Simulation summary

compound  space group  system  theory  workfunction [eV]
Cs2PdAuO4(010) slab  Amm2, #38  5.2 Å thick layer  r2SCAN  3.03